Relaxed structures from a DFT study of an adlayer of Cp on Al-terminated D023-ZrAl3(110)

They can include metastable forms and reference structures, such as a clean host or a free molecule. Learned potentials proposed many of the starting structures, and made any amorphous part.

A slab (Al66C15H15Zr18), relaxed in rev-vdW-DF2 with the first 48 atoms held:
114
Lattice="12.1265 0 0 -0.2084 12.1247 0 0 0 27.5" pbc="T T F"
Al 6.063 0 6
Al 0.993 1.01 6
Al 8.05 2.021 6
Al 2.979 3.031 6
Al 10.036 4.042 6
Al 4.966 5.052 6
Al -0.104 6.062 6
Al 6.952 7.073 6
Al 1.882 8.083 6
Al 8.938 9.094 6
Al 3.869 10.104 6
Al 10.925 11.114 6
Al 3.529 0.505 7.417
Zr 10.662 1.439 7.417
Zr 5.437 2.602 7.417
Al 0.444 3.537 7.417
Al 7.502 4.546 7.417
Zr 2.508 5.481 7.417
Zr 9.41 6.644 7.417
Al 4.416 7.579 7.417
Al 11.474 8.588 7.417
Zr 6.481 9.523 7.417
Zr 1.256 10.685 7.417
Al 8.389 11.62 7.417
Al 6.063 0 8.834
Al 0.993 1.01 8.834
Al 8.05 2.021 8.834
Al 2.979 3.031 8.834
Al 10.036 4.042 8.834
Al 4.966 5.052 8.834
Al -0.104 6.062 8.834
Al 6.952 7.073 8.834
Al 1.882 8.083 8.834
Al 8.938 9.094 8.834
Al 3.869 10.104 8.834
Al 10.925 11.114 8.834
Zr 3.451 0.581 10.25
Al 10.584 1.516 10.25
Al 5.515 2.525 10.25
Zr 0.522 3.46 10.25
Zr 7.423 4.623 10.25
Al 2.43 5.558 10.25
Al 9.488 6.567 10.25
Zr 4.495 7.502 10.25
Zr 11.396 8.665 10.25
Al 6.403 9.599 10.25
Al 1.334 10.608 10.25
Zr 8.467 11.543 10.25
Al 6.064 0.001 11.578
Al 8.048 2.028 11.584
Al 10.036 4.043 11.588
Al -0.105 6.061 11.59
Al 1.873 8.082 11.585
Al 3.869 10.104 11.58
Al 0.998 1.019 11.701
Al 2.969 3.023 11.703
Al 4.972 5.059 11.704
Al 6.946 7.065 11.706
Al 8.947 9.102 11.702
Al 10.917 11.107 11.702
Zr 10.654 1.451 13.043
Zr 5.446 2.597 13.036
Zr 2.499 5.484 13.043
Zr 9.415 6.643 13.046
Zr 6.47 9.533 13.035
Zr 1.262 10.676 13.043
Al 3.43 0.602 13.42
Al 0.521 3.461 13.355
Al 7.411 4.639 13.374
Al 11.397 8.667 13.353
Al 8.483 11.529 13.414
Al 4.523 7.471 13.452
Al 6.061 0 14.214
Al 8.04 2.021 14.224
Al 10.029 4.047 14.232
Al -0.102 6.065 14.239
Al 1.894 8.083 14.226
Al 3.873 10.101 14.215
Al 0.954 0.987 14.592
Al 2.994 3.058 14.604
Al 4.942 5.004 14.625
Al 6.991 7.111 14.627
Al 8.924 9.069 14.595
Al 10.958 11.144 14.592
C 1.288 1.898 16.737
C 2.497 2.718 16.726
H 7.347 4.825 16.693
C 9.505 9.422 16.718
C 10.627 10.363 16.727
H 0.279 2.306 16.804
C 6.54 5.552 16.776
C 5.148 5.253 16.854
C 6.693 6.963 16.882
H 9.648 8.362 16.939
H 11.664 10.046 16.853
C 1.683 0.572 17.036
H 2.466 3.779 16.987
C 10.093 11.638 17.047
C 3.58 1.833 17.056
H 4.631 2.113 17.121
H 4.762 4.263 17.089
C 4.458 6.496 17.105
H 7.64 7.448 17.117
C 5.384 7.521 17.119
H 7.327 9.789 17.124
C 8.34 10.183 17.051
H 10.87 0.436 17.152
C 3.09 0.538 17.193
H 3.379 6.604 17.2
H 5.162 8.582 17.226
C 8.695 11.526 17.198
H 0.809 11.846 17.163
H 8.217 0.228 17.373
H 3.476 11.767 17.365

A slab (Al66C15H15Zr18), relaxed in rev-vdW-DF2 with the first 48 atoms held:
114
Lattice="12.1265 0 0 -0.2084 12.1247 0 0 0 27.5" pbc="T T F"
Al 6.063 0 6
Al 0.993 1.01 6
Al 8.05 2.021 6
Al 2.979 3.031 6
Al 10.036 4.042 6
Al 4.966 5.052 6
Al -0.104 6.062 6
Al 6.952 7.073 6
Al 1.882 8.083 6
Al 8.938 9.094 6
Al 3.869 10.104 6
Al 10.925 11.114 6
Al 3.529 0.505 7.417
Zr 10.662 1.439 7.417
Zr 5.437 2.602 7.417
Al 0.444 3.537 7.417
Al 7.502 4.546 7.417
Zr 2.508 5.481 7.417
Zr 9.41 6.644 7.417
Al 4.416 7.579 7.417
Al 11.474 8.588 7.417
Zr 6.481 9.523 7.417
Zr 1.256 10.685 7.417
Al 8.389 11.62 7.417
Al 6.063 0 8.834
Al 0.993 1.01 8.834
Al 8.05 2.021 8.834
Al 2.979 3.031 8.834
Al 10.036 4.042 8.834
Al 4.966 5.052 8.834
Al -0.104 6.062 8.834
Al 6.952 7.073 8.834
Al 1.882 8.083 8.834
Al 8.938 9.094 8.834
Al 3.869 10.104 8.834
Al 10.925 11.114 8.834
Zr 3.451 0.581 10.25
Al 10.584 1.516 10.25
Al 5.515 2.525 10.25
Zr 0.522 3.46 10.25
Zr 7.423 4.623 10.25
Al 2.43 5.558 10.25
Al 9.488 6.567 10.25
Zr 4.495 7.502 10.25
Zr 11.396 8.665 10.25
Al 6.403 9.599 10.25
Al 1.334 10.608 10.25
Zr 8.467 11.543 10.25
Al 6.064 0.001 11.589
Al 8.049 2.02 11.59
Al 10.028 4.04 11.585
Al -0.103 6.063 11.58
Al 1.883 8.083 11.579
Al 3.867 10.111 11.585
Al 0.999 1.017 11.705
Al 2.974 3.023 11.705
Al 4.975 5.059 11.701
Al 6.945 7.064 11.702
Al 8.944 9.102 11.701
Al 10.915 11.106 11.703
Zr 10.653 1.442 13.044
Zr 5.444 2.598 13.042
Zr 2.501 5.489 13.037
Zr 9.418 6.633 13.04
Zr 6.474 9.532 13.045
Zr 1.265 10.679 13.037
Al 7.428 4.62 13.343
Al 3.438 0.595 13.374
Al 4.515 7.482 13.425
Al 11.377 8.682 13.416
Al 8.466 11.542 13.355
Al 0.552 3.429 13.454
Al 6.056 0.004 14.233
Al 8.051 2.021 14.238
Al 10.049 4.04 14.226
Al -0.098 6.058 14.215
Al 1.882 8.081 14.216
Al 3.86 10.101 14.225
Al 0.965 0.962 14.626
Al 3.023 3.063 14.627
Al 4.958 5.02 14.594
Al 6.991 7.094 14.592
Al 8.9 9.067 14.592
Al 10.939 11.138 14.6
H 3.273 0.674 16.696
C 5.586 5.324 16.712
C 6.7 6.272 16.718
C 9.231 9.92 16.735
C 10.408 10.788 16.721
C 2.514 1.451 16.779
H 7.741 5.963 16.821
H 8.209 10.292 16.825
C 1.109 1.244 16.875
C 2.759 2.853 16.862
H 5.739 4.26 16.908
C 9.68 8.613 17.044
H 10.334 11.851 16.969
H 0.656 0.281 17.107
C 0.499 2.529 17.112
H 3.736 3.273 17.101
C 1.488 3.494 17.108
C 4.419 6.069 17.069
C 6.16 7.54 17.06
C 11.525 9.95 17.053
H 0.438 10.271 17.115
H 11.556 2.705 17.213
H 1.331 4.567 17.205
H 3.413 5.664 17.154
C 4.765 7.415 17.227
H 9.051 7.734 17.167
H 6.723 8.465 17.171
C 11.086 8.635 17.197
H 11.718 7.766 17.371
H 4.074 8.233 17.42

A slab (Al66C15H15Zr18), relaxed in rev-vdW-DF2 with the first 48 atoms held:
114
Lattice="12.1265 0 0 -0.2084 12.1247 0 0 0 27.5" pbc="T T F"
Al 6.063 0 6
Al 0.993 1.01 6
Al 8.05 2.021 6
Al 2.979 3.031 6
Al 10.036 4.042 6
Al 4.966 5.052 6
Al -0.104 6.062 6
Al 6.952 7.073 6
Al 1.882 8.083 6
Al 8.938 9.094 6
Al 3.869 10.104 6
Al 10.925 11.114 6
Al 3.529 0.505 7.417
Zr 10.662 1.439 7.417
Zr 5.437 2.602 7.417
Al 0.444 3.537 7.417
Al 7.502 4.546 7.417
Zr 2.508 5.481 7.417
Zr 9.41 6.644 7.417
Al 4.416 7.579 7.417
Al 11.474 8.588 7.417
Zr 6.481 9.523 7.417
Zr 1.256 10.685 7.417
Al 8.389 11.62 7.417
Al 6.063 0 8.834
Al 0.993 1.01 8.834
Al 8.05 2.021 8.834
Al 2.979 3.031 8.834
Al 10.036 4.042 8.834
Al 4.966 5.052 8.834
Al -0.104 6.062 8.834
Al 6.952 7.073 8.834
Al 1.882 8.083 8.834
Al 8.938 9.094 8.834
Al 3.869 10.104 8.834
Al 10.925 11.114 8.834
Zr 3.451 0.581 10.25
Al 10.584 1.516 10.25
Al 5.515 2.525 10.25
Zr 0.522 3.46 10.25
Zr 7.423 4.623 10.25
Al 2.43 5.558 10.25
Al 9.488 6.567 10.25
Zr 4.495 7.502 10.25
Zr 11.396 8.665 10.25
Al 6.403 9.599 10.25
Al 1.334 10.608 10.25
Zr 8.467 11.543 10.25
Al 8.05 2.029 11.584
Al 10.037 4.042 11.59
Al -0.105 6.062 11.589
Al 1.875 8.084 11.585
Al 3.868 10.103 11.579
Al 5.854 12.123 11.58
Al 1.001 1.02 11.703
Al 2.971 3.026 11.701
Al 4.974 5.059 11.703
Al 6.945 7.063 11.701
Al 8.946 9.1 11.706
Al 10.918 11.108 11.704
Zr 10.659 1.448 13.044
Zr 5.447 2.594 13.04
Zr 2.498 5.487 13.045
Zr 9.413 6.637 13.043
Zr 6.471 9.53 13.037
Zr 1.261 10.676 13.038
Al 7.425 4.618 13.343
Al 3.432 0.6 13.417
Al 0.522 3.462 13.355
Al 4.513 7.481 13.424
Al 11.381 8.677 13.377
Al 8.497 11.514 13.451
Al 8.05 2.008 14.226
Al 10.035 4.04 14.238
Al 12.018 6.069 14.234
Al 1.885 8.091 14.225
Al 3.87 10.104 14.216
Al 5.858 12.118 14.215
Al 0.969 0.995 14.6
Al 3.004 3.07 14.592
Al 4.945 5.012 14.593
Al 6.982 7.082 14.593
Al 8.906 9.05 14.629
Al 10.969 11.145 14.625
C 1.306 1.543 16.72
C 2.166 2.727 16.734
C 5.753 5.314 16.717
C 6.689 6.439 16.712
H 11.337 8.908 16.707
H 1.785 3.744 16.828
H 6.074 4.278 16.825
C 9.132 9.317 16.848
C 10.525 9.63 16.783
H 7.755 6.299 16.902
C 10.662 11.04 16.892
H 0.242 1.611 16.963
C 3.476 2.286 17.047
C 2.151 0.433 17.055
C 4.479 5.841 17.063
C 5.931 7.597 17.072
H 8.762 8.321 17.096
C 8.432 10.556 17.098
H 1.629 11.516 17.119
H 11.6 11.544 17.118
C 9.349 11.589 17.115
H 9.331 0.524 17.219
C 3.463 0.881 17.2
H 4.35 2.922 17.167
H 3.561 5.266 17.174
C 4.589 7.236 17.231
H 6.326 8.607 17.16
H 7.352 10.662 17.186
H 4.337 0.255 17.376
H 3.764 7.918 17.426

A slab (Al66C15H15Zr18), relaxed in rev-vdW-DF2 with the first 48 atoms held:
114
Lattice="12.1265 0 0 -0.2084 12.1247 0 0 0 27.5" pbc="T T F"
Al 6.063 0 6
Al 0.993 1.01 6
Al 8.05 2.021 6
Al 2.979 3.031 6
Al 10.036 4.042 6
Al 4.966 5.052 6
Al -0.104 6.062 6
Al 6.952 7.073 6
Al 1.882 8.083 6
Al 8.938 9.094 6
Al 3.869 10.104 6
Al 10.925 11.114 6
Al 3.529 0.505 7.417
Zr 10.662 1.439 7.417
Zr 5.437 2.602 7.417
Al 0.444 3.537 7.417
Al 7.502 4.546 7.417
Zr 2.508 5.481 7.417
Zr 9.41 6.644 7.417
Al 4.416 7.579 7.417
Al 11.474 8.588 7.417
Zr 6.481 9.523 7.417
Zr 1.256 10.685 7.417
Al 8.389 11.62 7.417
Al 6.063 0 8.834
Al 0.993 1.01 8.834
Al 8.05 2.021 8.834
Al 2.979 3.031 8.834
Al 10.036 4.042 8.834
Al 4.966 5.052 8.834
Al -0.104 6.062 8.834
Al 6.952 7.073 8.834
Al 1.882 8.083 8.834
Al 8.938 9.094 8.834
Al 3.869 10.104 8.834
Al 10.925 11.114 8.834
Zr 3.451 0.581 10.25
Al 10.584 1.516 10.25
Al 5.515 2.525 10.25
Zr 0.522 3.46 10.25
Zr 7.423 4.623 10.25
Al 2.43 5.558 10.25
Al 9.488 6.567 10.25
Zr 4.495 7.502 10.25
Zr 11.396 8.665 10.25
Al 6.403 9.599 10.25
Al 1.334 10.608 10.25
Zr 8.467 11.543 10.25
Al 6.058 0 11.582
Al 8.048 2.027 11.582
Al 10.029 4.042 11.585
Al -0.104 6.07 11.586
Al 1.876 8.082 11.585
Al 3.866 10.111 11.586
Al 1.001 1.018 11.707
Al 2.973 3.025 11.702
Al 4.975 5.061 11.703
Al 6.947 7.066 11.702
Al 8.946 9.105 11.708
Al 10.917 11.108 11.698
Zr 10.653 1.448 13.04
Zr 5.445 2.594 13.033
Zr 2.501 5.486 13.044
Zr 9.418 6.642 13.046
Zr 6.464 9.528 13.038
Zr 1.257 10.676 13.044
Al 7.431 4.621 13.331
Al 3.439 0.589 13.361
Al 11.387 8.669 13.368
Al 8.474 11.528 13.403
Al 0.552 3.428 13.461
Al 4.517 7.473 13.451
Al 6.061 0.001 14.219
Al 8.046 2.019 14.223
Al 10.049 4.039 14.226
Al -0.1 6.054 14.229
Al 1.888 8.078 14.227
Al 3.862 10.098 14.227
Al 0.974 0.957 14.629
Al 3.027 3.057 14.616
Al 4.971 5.001 14.602
Al 6.994 7.094 14.601
Al 8.904 9.069 14.611
Al 10.945 11.141 14.585
H 3.523 0.842 16.646
C 5.565 5.194 16.711
H 7.791 5.573 16.69
C 6.783 5.987 16.71
C 9.356 9.5 16.727
C 10.564 10.328 16.746
C 1.308 1.166 16.833
C 2.687 1.533 16.752
C 2.777 2.94 16.896
H 5.598 4.121 16.912
H 11.573 9.929 16.859
C 6.425 7.311 17.048
H 9.39 8.449 17.029
C 8.263 10.389 17.014
C 10.153 11.656 17.008
H 0.993 0.149 17.071
H 11.012 0.392 17.117
C 0.57 2.375 17.127
H 3.701 3.473 17.107
C 4.503 6.085 17.104
H 7.21 10.114 17.054
C 8.744 11.687 17.135
H 11.615 2.448 17.238
C 1.45 3.438 17.151
H 3.453 5.812 17.198
H 7.123 8.124 17.212
H 8.35 0.458 17.275
H 1.185 4.486 17.28
C 5.02 7.366 17.259
H 4.447 8.266 17.473

A slab (Al66C20H20Zr18), relaxed in rev-vdW-DF2 with the first 48 atoms held:
124
Lattice="12.1265 0 0 -0.2084 12.1247 0 0 0 27.5" pbc="T T F"
Al 6.063 0 6
Al 0.993 1.01 6
Al 8.05 2.021 6
Al 2.979 3.031 6
Al 10.036 4.042 6
Al 4.966 5.052 6
Al -0.104 6.062 6
Al 6.952 7.073 6
Al 1.882 8.083 6
Al 8.938 9.094 6
Al 3.869 10.104 6
Al 10.925 11.114 6
Al 3.529 0.505 7.417
Zr 10.662 1.439 7.417
Zr 5.437 2.602 7.417
Al 0.444 3.537 7.417
Al 7.502 4.546 7.417
Zr 2.508 5.481 7.417
Zr 9.41 6.644 7.417
Al 4.416 7.579 7.417
Al 11.474 8.588 7.417
Zr 6.481 9.523 7.417
Zr 1.256 10.685 7.417
Al 8.389 11.62 7.417
Al 6.063 0 8.834
Al 0.993 1.01 8.834
Al 8.05 2.021 8.834
Al 2.979 3.031 8.834
Al 10.036 4.042 8.834
Al 4.966 5.052 8.834
Al -0.104 6.062 8.834
Al 6.952 7.073 8.834
Al 1.882 8.083 8.834
Al 8.938 9.094 8.834
Al 3.869 10.104 8.834
Al 10.925 11.114 8.834
Zr 3.451 0.581 10.25
Al 10.584 1.516 10.25
Al 5.515 2.525 10.25
Zr 0.522 3.46 10.25
Zr 7.423 4.623 10.25
Al 2.43 5.558 10.25
Al 9.488 6.567 10.25
Zr 4.495 7.502 10.25
Zr 11.396 8.665 10.25
Al 6.403 9.599 10.25
Al 1.334 10.608 10.25
Zr 8.467 11.543 10.25
Al 6.062 0.002 11.571
Al 8.048 2.02 11.581
Al 10.045 4.045 11.612
Al 12.018 6.052 11.631
Al 1.881 8.083 11.573
Al 3.869 10.108 11.57
Al 1 1.021 11.704
Al 2.97 3.023 11.7
Al 4.969 5.059 11.703
Al 6.947 7.067 11.701
Al 8.946 9.1 11.7
Al 10.916 11.108 11.702
Zr 10.657 1.45 13.036
Zr 5.443 2.603 13.038
Zr 2.497 5.483 13.025
Zr 9.406 6.644 13.033
Zr 6.468 9.536 13.021
Zr 1.258 10.676 13.036
Al 0.499 3.482 13.32
Al 3.431 0.6 13.386
Al 7.406 4.648 13.417
Al 4.513 7.479 13.42
Al 11.394 8.651 13.379
Al 8.484 11.531 13.401
Al 6.065 0.002 14.203
Al 8.049 2.022 14.215
Al 1.893 8.079 14.204
Al 3.868 10.1 14.2
Al 10.009 4.07 14.353
Al 12.006 6.072 14.407
Al 0.955 0.987 14.602
Al 2.985 3.06 14.589
Al 4.905 5.022 14.628
Al 6.974 7.124 14.62
Al 8.916 9.069 14.588
Al 10.96 11.149 14.597
H 11.516 3.169 16.294
C 11.174 4.176 16.51
C 12.014 5.357 16.546
H 0.978 5.321 16.57
C 2.531 2.541 16.734
C 9.421 9.51 16.704
C 10.589 10.394 16.736
C 1.464 1.528 16.754
H 7.188 4.969 16.767
C 6.377 5.692 16.804
C 4.983 5.383 16.858
C 6.514 7.107 16.871
H 9.508 8.445 16.931
H 11.61 10.034 16.873
C 2.091 0.276 17.001
C 3.749 1.837 16.972
H 4.745 2.277 17.004
H 2.349 3.574 17.042
C 9.914 4.529 17.033
C 8.292 10.324 17.032
C 3.48 0.466 17.086
H 0.449 1.768 17.072
H 4.597 4.399 17.124
C 11.226 6.393 17.142
C 4.281 6.625 17.06
H 3.2 6.728 17.143
H 7.447 7.62 17.1
C 5.198 7.658 17.062
H 4.968 8.72 17.141
H 7.259 9.979 17.08
H 1.371 11.443 17.082
C 10.115 11.689 17.066
H 10.939 0.452 17.194
H 9.078 3.842 17.167
C 8.711 11.645 17.201
H 4.016 11.805 17.204
H 11.578 7.405 17.341
H 8.274 0.378 17.385
C 9.949 5.896 17.406
H 9.122 6.446 17.848

A slab (Al66C20H20Zr18), relaxed in rev-vdW-DF2 with the first 48 atoms held:
124
Lattice="12.1265 0 0 -0.2084 12.1247 0 0 0 27.5" pbc="T T F"
Al 6.063 0 6
Al 0.993 1.01 6
Al 8.05 2.021 6
Al 2.979 3.031 6
Al 10.036 4.042 6
Al 4.966 5.052 6
Al -0.104 6.062 6
Al 6.952 7.073 6
Al 1.882 8.083 6
Al 8.938 9.094 6
Al 3.869 10.104 6
Al 10.925 11.114 6
Al 3.529 0.505 7.417
Zr 10.662 1.439 7.417
Zr 5.437 2.602 7.417
Al 0.444 3.537 7.417
Al 7.502 4.546 7.417
Zr 2.508 5.481 7.417
Zr 9.41 6.644 7.417
Al 4.416 7.579 7.417
Al 11.474 8.588 7.417
Zr 6.481 9.523 7.417
Zr 1.256 10.685 7.417
Al 8.389 11.62 7.417
Al 6.063 0 8.834
Al 0.993 1.01 8.834
Al 8.05 2.021 8.834
Al 2.979 3.031 8.834
Al 10.036 4.042 8.834
Al 4.966 5.052 8.834
Al -0.104 6.062 8.834
Al 6.952 7.073 8.834
Al 1.882 8.083 8.834
Al 8.938 9.094 8.834
Al 3.869 10.104 8.834
Al 10.925 11.114 8.834
Zr 3.451 0.581 10.25
Al 10.584 1.516 10.25
Al 5.515 2.525 10.25
Zr 0.522 3.46 10.25
Zr 7.423 4.623 10.25
Al 2.43 5.558 10.25
Al 9.488 6.567 10.25
Zr 4.495 7.502 10.25
Zr 11.396 8.665 10.25
Al 6.403 9.599 10.25
Al 1.334 10.608 10.25
Zr 8.467 11.543 10.25
Al 6.059 -0.001 11.57
Al 8.05 2.022 11.572
Al 10.046 4.045 11.632
Al 12.019 6.053 11.611
Al 1.883 8.085 11.581
Al 3.867 10.105 11.571
Al 1.001 1.02 11.699
Al 2.969 3.024 11.704
Al 4.971 5.061 11.702
Al 6.945 7.065 11.701
Al 8.944 9.098 11.7
Al 10.917 11.11 11.703
Zr 10.661 1.449 13.024
Zr 5.446 2.6 13.036
Zr 2.497 5.486 13.037
Zr 9.41 6.645 13.035
Zr 6.468 9.536 13.021
Zr 1.256 10.679 13.037
Al 0.5 3.482 13.322
Al 3.433 0.601 13.385
Al 7.436 4.625 13.383
Al 4.507 7.486 13.398
Al 11.372 8.68 13.414
Al 8.492 11.524 13.421
Al 6.068 0 14.199
Al 8.053 2.006 14.201
Al 1.88 8.083 14.215
Al 3.866 10.102 14.201
Al 10.025 4.052 14.408
Al 11.992 6.086 14.353
Al 0.965 1.005 14.588
Al 3.003 3.069 14.603
Al 4.931 5.018 14.597
Al 6.975 7.096 14.591
Al 8.89 9.068 14.617
Al 10.955 11.175 14.631
H 0.754 4.485 16.289
C 11.882 4.846 16.515
H 10.701 2.943 16.597
C 10.686 4.033 16.554
C 1.485 1.474 16.738
C 5.663 5.418 16.74
C 6.526 6.603 16.707
C 2.492 2.547 16.754
H 10.989 8.829 16.756
C 10.277 9.65 16.798
C 10.607 11.043 16.838
H 6.039 4.405 16.887
H 7.59 6.535 16.946
C 8.865 9.534 16.891
C 2.196 0.26 16.969
H 0.449 1.65 17.04
C 3.749 1.925 16.996
C 11.551 6.125 17.002
C 5.69 7.719 17.024
H 1.554 11.386 17
C 3.566 0.536 17.079
H 9.494 0.718 17.142
H 4.704 2.442 17.073
H 2.251 3.558 17.082
C 9.66 4.852 17.128
C 4.358 5.872 17.06
H 0.128 6.949 17.133
H 8.336 8.607 17.105
H 6.015 8.758 17.068
C 8.331 10.856 17.079
H 11.594 11.411 17.118
C 9.375 11.76 17.059
H 3.48 5.242 17.185
C 4.376 7.277 17.188
H 7.273 11.098 17.171
H 4.147 11.919 17.193
H 8.641 4.522 17.326
C 10.179 6.123 17.368
H 3.507 7.908 17.365
H 9.641 6.97 17.788

A slab (Al66C20H20Zr18), relaxed in rev-vdW-DF2 with the first 48 atoms held:
124
Lattice="12.1265 0 0 -0.2084 12.1247 0 0 0 27.5" pbc="T T F"
Al 6.063 0 6
Al 0.993 1.01 6
Al 8.05 2.021 6
Al 2.979 3.031 6
Al 10.036 4.042 6
Al 4.966 5.052 6
Al -0.104 6.062 6
Al 6.952 7.073 6
Al 1.882 8.083 6
Al 8.938 9.094 6
Al 3.869 10.104 6
Al 10.925 11.114 6
Al 3.529 0.505 7.417
Zr 10.662 1.439 7.417
Zr 5.437 2.602 7.417
Al 0.444 3.537 7.417
Al 7.502 4.546 7.417
Zr 2.508 5.481 7.417
Zr 9.41 6.644 7.417
Al 4.416 7.579 7.417
Al 11.474 8.588 7.417
Zr 6.481 9.523 7.417
Zr 1.256 10.685 7.417
Al 8.389 11.62 7.417
Al 6.063 0 8.834
Al 0.993 1.01 8.834
Al 8.05 2.021 8.834
Al 2.979 3.031 8.834
Al 10.036 4.042 8.834
Al 4.966 5.052 8.834
Al -0.104 6.062 8.834
Al 6.952 7.073 8.834
Al 1.882 8.083 8.834
Al 8.938 9.094 8.834
Al 3.869 10.104 8.834
Al 10.925 11.114 8.834
Zr 3.451 0.581 10.25
Al 10.584 1.516 10.25
Al 5.515 2.525 10.25
Zr 0.522 3.46 10.25
Zr 7.423 4.623 10.25
Al 2.43 5.558 10.25
Al 9.488 6.567 10.25
Zr 4.495 7.502 10.25
Zr 11.396 8.665 10.25
Al 6.403 9.599 10.25
Al 1.334 10.608 10.25
Zr 8.467 11.543 10.25
Al 8.053 2.025 11.569
Al 10.034 4.046 11.638
Al -0.104 6.062 11.59
Al 1.88 8.083 11.583
Al 3.869 10.105 11.573
Al 5.853 12.121 11.572
Al 1.002 1.021 11.703
Al 2.97 3.024 11.701
Al 4.979 5.061 11.7
Al 6.947 7.064 11.699
Al 8.943 9.099 11.698
Al 10.919 11.107 11.701
Zr 10.661 1.438 13.036
Zr 5.455 2.596 13.028
Zr 2.509 5.484 13.043
Zr 9.411 6.656 13.015
Zr 6.467 9.532 13.024
Zr 1.261 10.675 13.031
Al 7.461 4.613 13.341
Al 3.446 0.588 13.367
Al 0.489 3.488 13.416
Al 4.518 7.48 13.419
Al 11.38 8.672 13.396
Al 8.493 11.515 13.43
Al 8.054 1.984 14.198
Al 1.893 8.087 14.217
Al 3.87 10.098 14.207
Al 5.861 12.118 14.205
Al -0.079 6.078 14.299
Al 10.028 4.001 14.421
Al 0.983 0.982 14.586
Al 3.025 3.053 14.574
Al 4.958 5.012 14.589
Al 6.99 7.084 14.589
Al 8.889 9.074 14.616
Al 10.963 11.155 14.623
H 9.943 6.775 16.117
C 9.897 4.555 16.536
C 10.46 5.894 16.497
H 8.818 4.381 16.592
C 1.5 1.466 16.703
C 2.477 2.564 16.698
C 5.736 5.358 16.728
C 6.638 6.513 16.718
H 11.292 8.976 16.774
C 9.084 9.394 16.849
C 10.48 9.701 16.812
H 2.188 3.598 16.888
H 6.081 4.332 16.861
C 10.624 11.111 16.898
C 2.237 0.282 17.007
H 0.455 1.637 16.971
C 3.741 1.993 16.995
C 4.443 5.848 17.047
H 7.696 6.411 16.973
C 5.836 7.651 17.048
C 3.594 0.601 17.136
H 4.681 2.536 17.068
C 11.724 5.86 17.097
H 8.7 8.412 17.13
H 6.199 8.674 17.122
C 8.387 10.642 17.063
H 7.306 10.754 17.13
H 1.616 11.4 17.072
H 11.56 11.617 17.127
C 9.309 11.67 17.084
H 9.292 0.607 17.166
H 3.544 5.245 17.156
H 0.266 6.71 17.235
C 4.506 7.25 17.196
C 10.845 3.755 17.274
H 4.193 12.014 17.304
H 3.656 7.907 17.371
H 10.697 2.709 17.539
C 11.945 4.535 17.589
H 0.692 4.21 18.151

A slab (Al66C20H20Zr18), relaxed in rev-vdW-DF2 with the first 48 atoms held:
124
Lattice="12.1265 0 0 -0.2084 12.1247 0 0 0 27.5" pbc="T T F"
Al 6.063 0 6
Al 0.993 1.01 6
Al 8.05 2.021 6
Al 2.979 3.031 6
Al 10.036 4.042 6
Al 4.966 5.052 6
Al -0.104 6.062 6
Al 6.952 7.073 6
Al 1.882 8.083 6
Al 8.938 9.094 6
Al 3.869 10.104 6
Al 10.925 11.114 6
Al 3.529 0.505 7.417
Zr 10.662 1.439 7.417
Zr 5.437 2.602 7.417
Al 0.444 3.537 7.417
Al 7.502 4.546 7.417
Zr 2.508 5.481 7.417
Zr 9.41 6.644 7.417
Al 4.416 7.579 7.417
Al 11.474 8.588 7.417
Zr 6.481 9.523 7.417
Zr 1.256 10.685 7.417
Al 8.389 11.62 7.417
Al 6.063 0 8.834
Al 0.993 1.01 8.834
Al 8.05 2.021 8.834
Al 2.979 3.031 8.834
Al 10.036 4.042 8.834
Al 4.966 5.052 8.834
Al -0.104 6.062 8.834
Al 6.952 7.073 8.834
Al 1.882 8.083 8.834
Al 8.938 9.094 8.834
Al 3.869 10.104 8.834
Al 10.925 11.114 8.834
Zr 3.451 0.581 10.25
Al 10.584 1.516 10.25
Al 5.515 2.525 10.25
Zr 0.522 3.46 10.25
Zr 7.423 4.623 10.25
Al 2.43 5.558 10.25
Al 9.488 6.567 10.25
Zr 4.495 7.502 10.25
Zr 11.396 8.665 10.25
Al 6.403 9.599 10.25
Al 1.334 10.608 10.25
Zr 8.467 11.543 10.25
Al 6.061 0 11.575
Al 8.052 2.014 11.584
Al 10.045 4.044 11.604
Al 12.017 6.063 11.626
Al 1.887 8.079 11.579
Al 3.873 10.099 11.576
Al 1.001 1.019 11.699
Al 2.971 3.019 11.708
Al 4.974 5.061 11.701
Al 6.944 7.069 11.7
Al 8.947 9.099 11.7
Al 10.919 11.103 11.697
Zr 10.66 1.441 13.039
Zr 5.455 2.601 13.036
Zr 2.509 5.48 13.033
Zr 9.399 6.649 13.007
Zr 6.472 9.533 13.028
Zr 1.262 10.673 13.032
Al 4.487 7.51 13.312
Al 11.4 8.635 13.348
Al 3.447 0.59 13.372
Al 0.505 3.48 13.39
Al 8.491 11.521 13.42
Al 7.41 4.657 13.478
Al 6.075 0.007 14.209
Al 8.057 2.027 14.219
Al 1.897 8.082 14.215
Al 3.874 10.111 14.215
Al 10.042 4.022 14.336
Al -0.067 6.066 14.385
Al 0.965 0.966 14.575
Al 3.021 3.042 14.597
Al 4.913 5.052 14.605
Al 6.952 7.131 14.611
Al 8.923 9.046 14.608
Al 10.962 11.127 14.584
H 9.253 5.242 16.288
H 11.143 7.09 16.379
C 10.298 5.014 16.514
C 11.364 6.022 16.481
C 1.422 1.61 16.712
C 2.613 2.47 16.692
C 4.975 5.995 16.681
H 3.907 6.217 16.652
C 6.006 7.028 16.696
H 5.776 8.094 16.694
C 9.463 9.435 16.733
C 10.629 10.319 16.735
H 11.652 9.957 16.842
H 0.415 1.998 16.866
C 1.864 0.296 16.995
C 3.723 1.609 16.979
H 4.769 1.91 17.008
H 2.553 3.516 17.012
H 9.55 8.381 17.006
C 10.161 11.621 17.043
C 3.271 0.299 17.117
H 10.987 0.387 17.145
C 8.337 10.255 17.067
H 1.02 11.543 17.093
C 5.56 4.823 17.235
H 7.308 9.905 17.151
C 8.757 11.578 17.203
C 0.269 5.538 17.343
C 7.169 6.433 17.264
H 3.686 11.545 17.275
H 8.321 0.314 17.375
H 5.043 3.881 17.396
C 10.736 3.973 17.353
C 6.905 5.083 17.546
H 1.204 6.059 17.549
H 8.11 6.946 17.455
H 10.175 3.063 17.57
C 12.023 4.292 17.848
H 7.622 4.36 17.93
H 0.497 3.667 18.505
